{"compound": "HfC (hafnium carbide)", "space_group": "Fm-3m, #225", "system": "B_i migration, rate-limiting transition state for 3D diffusion, B adjacent to 2 C", "method": "DFT-r2SCAN", "lower vibrational energy ħω of B perpendicular to the migration path (host atoms fixed) [meV]": 124, "higher B vibrational frequency ħω normal to the jump path in a rigid host lattice [meV]": 134}